PBEsol predicts that DyCeFe$_{2}$Si$_{2}$ (P4mm, tetragonal) has an energy of formation of -0.7 eV per atom.

PBE gives Cd3MnTe4 (Pmm2) (remark: doubtful: it includes the strain energy of another functional's geometry) an energy of formation of -0.3 eV per atom.